| formula | space group | case | theory | remark | electron effective mass [electron masses] |
|---|---|---|---|---|---|
| K5AgO2Se | P4/mmm, no. 123 | uniaxially strained by +2% along [001], zero transverse strain | LDA | - | 0.47 |
| AgF2H | R-3m, no. 166 | ε_biax = -1% in the (0001) plane | LDA | - | 0.54 |
| CdTiSi2O7 | C2 | - | PBEsol | doubtful | 1.89 |
| SrMgSCl2 | P2/m, no. 10 | - | HSE06 | - | 0.36 |